Calculated properties

| Formula | Symmetry | Theory | ε″ (interband, 3 eV) | ε″ (interband, 5 eV) |
|---|---|---|---|---|
| Ca2Pd4GeP3 | P-4m2, #115 | r2SCAN | 4.3 | 6.7 |